DFT results

| compound | space group | case | method | result |
|---|---|---|---|---|
| FrLiWO4 | I-4 | neutral Li vacancy, 28-atom cell | TASK | net spin moment of the cell 1.001 μB; largest spin moment on one atom 0.088 μB |
| TiNbMoCo | Imm2 | (100) surface, 6.4 Å film | DFT-r2SCAN | magnetic moment 0.2 μB/atom |